Computed values

- Fe$_{6}$GaAl$_{5}$ (Cmmm, No. 65): r²SCAN formation energy -0.23 eV/atom
- YTi7Si8O28 (P1): r²SCAN+U formation energy -3.20 eV/atom
- Nb3MnFe8 (R3m): r²SCAN formation energy -0.05 eV/atom
- Th4N3 (I4/mmm): r²SCAN formation energy -1.41 eV/atom